Simulation summary

| Compound | Symmetry | Case | Functional | Remark | Result |
|---|---|---|---|---|---|
| an isolated pair of neutral V and Ir atoms | - | lowest electronic state found, relative to the separate atoms | scalar-relativistic r²SCAN | not checked against measurements | interaction energy at a separation of 0.3 Å 9852.8 eV; interaction energy at a separation of 0.35 Å 6574.3 eV; interaction energy at a separation of 0.4 Å 4482.0 eV; interaction energy at a separation of 0.45 Å 3136.7 eV; interaction energy at a separation of 0.5 Å 2256.3 eV; interaction energy at a separation of 0.6 Å 1236.3 eV |
| Ge | - | defect pair of substitutional aluminum and a fluorine interstitial (Al(Ge)–F(i)), at the measured lattice, charge 0, atom: Al with 1 F at 1.74 Å and 3 Ge at 2.41 to 2.42 Å, part of the defect | r²SCAN ΔSCF | such values missed their lab check, which had only other elements; one k-point can split like atoms by about 0.3 eV | Al 2p binding energy minus that of aluminum substituting for germanium in charge state -1 0.92 eV; Al 2p BE shift due to initial-state effects, relative to the Al-on-Ge defect at q = -1 0.65 eV; final-state component of the Al 2p CLS (vs. Al_Ge with q = -1) 0.27 eV |
| polar orthorhombic (Pca21) HfO2 with Gd on 12.5% of the cation sites and Ta on 12.5% of the cation sites | - | fully relaxed, one Hf24Gd4Ta4O64 SQS, uniform switching through the tetragonal P4_2/nmc structure | r²SCAN+rVV10 | this method missed its lab check; real films switch at far lower fields | Ec,int from the path's maximum slope, forward direction 11.7 MV/cm; Ec,int from the path's maximum slope, backward direction 13.7 MV/cm |
| reaction Ru(tmm)(CO)2* → Ru(tmm)(CO)* + CO* on Al-terminated RuAl(100) | - | tmm: trimethylenemethane | r²SCAN+rVV10//rev-vdW-DF2 | this method puts whole depositions too far uphill; a bond is so stretched that an adsorbate may be little more than its pieces | energy of reaction with all species adsorbed separately 1.00 eV |
| B-Ta2O5 | #15 | molybdenum on the tantalum site (MoTa), using elemental reference phases for the atomic chemical potentials | HSE06 | a hybrid suits this metal reservoir poorly; not checked against measurements | formation energy with the Fermi level at midgap 3.49 eV; favoured charge state with the Fermi energy at the middle of the band gap 1 e; defect formation energy ΔHD,q (q = +1, EF = EV) 1.11 eV; defect formation energy ΔHD,q (q = 0, EF = EV) 3.98 eV; defect formation energy ΔHD,q (q = -1, EF = EV) 7.41 eV; defect formation energy ΔHD,q (q = -2, EF = EV) 11.05 eV |
| SiI2N(CH3)2(a) → SiIN(CH3)2(a) + I(a) on the Si-terminated (110) face of Mo3Si | - | - | r²SCAN+rVV10//rev-vdW-DF2 | the same calculation in rev-vdW-DF2 missed its lab check; the saddle has no imaginary mode on a rigid slab | forward barrier Ea,fwd, referenced to the adsorbed reactant 0.12 eV |
| amorphous oxide with a metal composition of In:Ga:Zn = 1:3:2 | - | H atom (neighbours Ga at 1.71 Å (which has 3 O), In at 1.99 Å (5 O); nearest O at 2.65 and 2.70 Å) at an O vacancy holding one H (charge 0; as H on metal; the missing O was bonded to 1 In and 2 Ga; nearest metals Ga at 1.6 Å, Ga at 1.9 Å, In at 2.5 Å, Zn at 3.3 Å and In at 3.5 Å) | r2SCAN | not checked against measurements; a learned potential made the glass; it may ionize in a larger cell; this form is never the stable one in HSE06 | A_iso(¹H) 165 MHz; ¹H hyperfine interaction along the principal axis of weakest coupling 157 MHz; ¹H A-tensor principal value (middle by absolute value) 159 MHz; principal ¹H hyperfine coupling constant of greatest magnitude 180 MHz |
| substitutional S at the Ti site 4.7 Å below the Si-terminated C54-TiSi2(111) surface | - | lattice parameters a < b < c, S moves off the lattice site on relaxation | BEEF-vdW on rescaled rev-vdW-DF2 geometries | the same calculation in rev-vdW-DF2 missed its lab check on pure metals; the clean surface is partly reconstructed | substitutional formation energy E_f (μ_S from gaseous H2S minus H2, μ_Ti from bulk solid Ti) 4.05 eV |
| wurtzite GaN | P63mc | Mn on Ga's site next to a vacancy of Ga, net spin 3 μB at charge -2 and 4 μB at charge -3 | r2SCAN | such barriers missed their lab check, and real ones can be far lower | classical electron trapping barrier from configuration-coordinate potential energy curves, defect charge -2 before capture 0.07 eV; Eb (Marcus), electron capture, q = -2 0.06 eV; Marcus barrier for hole capture in charge state -3 1.09 eV |
| the gas-phase dissociation AlH(NMe3) → Al(NMe3) + H | - | - | r²SCAN-D4//ωB97X-D3(BJ) | not checked against measurements | bond dissociation energy (BDE) at 0 K 2.99 eV |
| a-In-Ga-O (cation ratio In:Ga = 1:2) | - | O atom (bonded to 1 In and 2 Ga at 1.87 to 2.16 Å), quenched, defect-free, sample ID 1 | HSE06 on r²SCAN geometries | such values missed their lab check; a learned potential made the glass | electric quadrupole coupling constant C_Q of the O-17 nucleus 3.00 MHz |
| amorphous InGaZnO4 of low density (5.24 g/cm³) | - | Zn atom (bonded to 4 O; 3.19 Å from the defect) at an O vacancy holding two H (charge +2; as one H on metal and a hydroxyl; the missing O was bonded to 2 Ga and 2 Zn; nearest metals Ga at 1.8 Å, Ga at 1.9 Å, Zn at 2.6 Å, Zn at 3.4 Å and Zn at 3.6 Å) | r2SCAN | such values missed their lab check; a learned potential made the glass; includes a lasting rearrangement of the glass; the sign means little, as η is near 1 | ⁶⁷Zn NMR quadrupolar coupling parameter C_Q -33.0 MHz; asymmetry parameter of the nuclear quadrupole interaction 0.92 |
| Hf2Si | #140 | missing silicon atom (VSi) | PBEsol + transition-state theory with r²SCAN vibrations | the same calculation in r2SCAN missed its lab check on diffusion in compounds | log10 of the defect diffusion coefficient along the c axis in cm²/s at 300 °C -15.8 |
| elementary step CH3C(CH)CH2* → CH3C(CH)CH* + H* on Si-terminated MoSi2(10-11) (hexagonal phase) | - | - | rev-vdW-DF2 | this method missed its lab check | forward barrier Ea,fwd, referenced to the adsorbed reactant 0.60 eV |
| fluorinated bixbyite In2O3(111), with 10.1 F per nm² | - | band of the In-F stretch of F bonded to In (one mode per cell), slab model with a cell area of 1.8 nm² | rev-vdW-DF2 | such values missed their lab check in r2SCAN+rVV10; one of several forms of this termination | harmonic frequency ω 540 cm-1 |
| the gas-phase dissociation YCl2(SMe) → YCl2 + SMe | - | - | PBE0-D3(BJ)//ωB97X-D3(BJ) | not checked against measurements | bond dissociation energy (BDE) at 0 K 3.69 eV |
| unsupported (110) slab of rutile SnO2 (space group P42/mnm) containing 3 cation layers | - | clean surface | PBEsol on r²SCAN+rVV10 geometries | not checked against measurements | surface energy per unit area (mean of both faces) 1.21 J m⁻²; ΔE vs. bulk rutile (P42/mnm) 540.7 meV per cation; vacuum-level difference ΔE_vac between the two sides (absolute value) 0.00 eV |
| AlNi | #221 | [001]-oriented step edge on the (110) face, unreconstructed monolayer-high step on vicinal (320) with 10.1 Å wide terraces, second most favorable edge termination in PBEsol at the midpoint of the chemical potential range, 8-fold Ni as its least coordinated atom, Al-deficient by 0.5 atoms per step repeat compared with bulk plus terraces, average for 10-fold coordinated Al with a 2.98 Å bond cutoff | PBEsol | - | atomic shift from the bulk-truncated position perpendicular to the vicinal plane (positive toward the vacuum) 0.07 Å; mean bond-length relaxation (d − d_bulk)/d_bulk 0.7 % |
| interfacial Mn in the Mo(110)/Si3N4(0001) coincidence interface (beta polymorph of Si3N4) | - | substituting for Mo 1.0 Å from the interface plane, one solute atom per 1.05 nm², matched at 15:2 surface cells, rotated by 19.5°, Si3N4 strained by 3.6% and 1.5% | r2SCAN | not checked against measurements; an idealized interface, with no sites tried inside the Si3N4 | segregation energy from substitutional solution in bulk molybdenum (negative when the solute is bound) -0.44 eV |
| AlF3/Mo(321) adsorption system | - | - | detailed balance with unit sticking on RPBE//rev-vdW-DF2 | the same calculation in rev-vdW-DF2 missed its lab check on binding energies | log10 of the rate constant for desorption in s⁻¹ at 200 °C -3.7; log10 of the rate constant for desorption in s⁻¹ at 300 °C -0.2; log10 of the rate constant for desorption in s⁻¹ at 400 °C 2.2 |
| bare amorphous Al2O3 | - | top Al atom (originally bonded to 3 O) carrying 3 Cl and 1 PMe3 (the surface has 3 H on its O atoms), 1.11 nm² cell | r²SCAN+rVV10 | a state may be metastable; one patch of a glass that a learned potential made | Al Bader charge 2.47 e; total Bader charge of the ligands -2.45 e; Δz of the Al atom (positive outward) 1.80 Å; shortest Al–surface bond length 1.79 Å; number of unbroken bonds between the Al atom and the surface 1 |
| hydroxylated monoclinic HfO2(-111) surface (2.3 terminal OH/nm², 2.3 bridging OH/nm²) | - | Cl atom (in C3H7Cl2Si; bonded to Si, and to Hf of the surface; one of 2 alike) of the adsorbed product of the step O-H* + Si(nPr)Cl3 → O-Si(nPr)Cl2* + HCl, surface coverage 0.76 nm⁻² | HSE06 ΔSCF on r²SCAN+rVV10 geometries | its lab check passed, but had no case like this; the product may have lower forms | Cl 2p3/2 XPS binding energy referred to the vacuum level of the surface before adsorption and calibrated to a single measured peak 204.00 eV |
| bilayer van der Waals heterostructure of PtS2 on HfS2 in the antiparallel AbC BaC configuration | - | stacking listed bottom to top, anions in uppercase, layers strained to a common in-plane lattice constant | r²SCAN+rVV10 | not checked against measurements | stacking energy with respect to AbC AcB 10.65 meV per unit cell; spacing of the atomic planes bounding the van der Waals gap 3.054 Å; electrostatic potential difference (vacuum above minus vacuum below) -159.5 mV; interlayer shear mode (SM) frequency for rigid layers 14.0 cm-1; wavenumber of the rigid-layer breathing mode 28.6 cm-1; net number of electrons transferred per unit area from the lower layer to the upper layer 4.57 ×10¹² cm⁻² |
| Si | - | gold interstitial (Au(i)), μ_tot(q = 0) = 1 μB, μ_tot(q = -1) = 0 μB, q = 0 in a metastable atomic configuration | HISS | one charge is never the lowest (negative U); one vibration describes it poorly; such values missed their lab check | S (q = 0, from the q = -1 geometry) 55; ħω_eff, charge state q = 0, along the 0/-1 configuration coordinate 10 meV; ħω_eff, charge state q = -1, along the 0/-1 configuration coordinate 12 meV |
| surface reaction CH3NC(ads) → CH2NC(ads) + H(ads) on ScSi(010) with mixed Sc/Si termination (c < a < b) | - | - | RPBE//rev-vdW-DF2 | not checked against measurements | energy of reaction with all species adsorbed separately 0.45 eV |
| insertion reaction NbBr5 + SiH2 → Nb(SiH2Br)Br4 in the gas phase | - | - | ωB97X-D3(BJ) | the bond is only partly broken in the product | Nb–Br distance in the product (broken bond) 2.92 Å; Mayer bond index for the cleaved Nb-Br bond in the product 0.40; newly formed Nb–Si bond distance in the product 2.55 Å; Mayer bond order of the product's new niobium–silicon bond 0.91; newly formed Si–Br bond distance in the product 2.25 Å; Mayer bond order of the product's new silicon–bromine bond 0.95 |
| polar Pca2₁ phase of Hf0.5Zr0.5O2 with 6.25 cat.% Ti | - | (111) thin film under +3% biaxial strain, one quasirandom Hf15Zr15Ti2O64 supercell | r²SCAN+rVV10 | - | average Z*_Born(Ti) 5.32 e; average Z*_Born(Hf) 5.29 e; average Z*_Born(Zr) 5.34 e; average Z*_Born(O) -2.66 e |
| gas-phase dissociative ionization e⁻ + IMe → C4H5N2⁺ (SMILES C[N+]1=[C-][N]C=C1) + CH3 + 2 e⁻ | - | parent molecule: 1,3-dimethylimidazol-2-ylidene | ωB97M-V//ωB97X-D3(BJ) | - | thermodynamic threshold energy at 0 K 11.83 eV |
| bare W(110) slab | - | reaction HfI4 → HfI3* + I* at a full inhibitor layer of trimethoxy(propyl)silane (bound by Si(nPr)(OMe)3 → SiC5H13O2* + CH2O* + ½ H2; 2.0 per nm²), A = 1.48 nm², P = 10 Pa | transition-state theory on rev-vdW-DF2//r²SCAN+rVV10 | not checked against measurements; from a constrained structure, not a true saddle; the inhibitors move aside, over an unknown barrier; with estimated vibrations | Arrhenius activation energy of the surface reaction starting from the adsorbed state at 250 °C 0.38 eV; log10(k/s⁻¹) from the adsorbed state at 250 °C 8.4; lg(k_rev/s⁻¹), T = 250 °C 5.5; lg(rf / s⁻¹) per site, reverse reaction excluded, T = 250 °C -0.2 |
| Au | Fm-3m | r2SCAN structure | LAK + Boltzmann transport with a constant mean free path | not checked against measurements | three-axis average of the transverse orbital MR at a field-mean free path product of 100 T nm 0.042 %; three-axis average of the transverse orbital MR at a field-mean free path product of 1000 T nm 2.3 %; longitudinal orbital magnetoresistance Δρ/ρ at Bℓ = 100 T nm, averaged over three axes 0.082 %; longitudinal orbital magnetoresistance Δρ/ρ at Bℓ = 1000 T nm, averaged over three axes 4.4 % |
| dissociative electron attachment to gas-phase CF3CF2CH3 yielding F⁻ and CH3CF2CF2 | - | parent molecule: 1,1,1,2,2-pentafluoropropane | PBE0-D3(BJ)//ωB97X-D3(BJ) | not checked against measurements | thermodynamic threshold energy at 0 K 2.00 eV |
| ZrGeTe | #129 | cell and coordinates from the r²SCAN meta-GGA | PBEsol | - | ρ₀λ product along a (constant mean free path approximation) 22.6 ×10⁻¹⁶ Ω m²; ρ₀λ product along c (constant mean free path approximation) 145 ×10⁻¹⁶ Ω m²; ratio λ/⟨σ⟩ of mean free path to direction-averaged conductivity (constant λ) 31.5 ×10⁻¹⁶ Ω m² |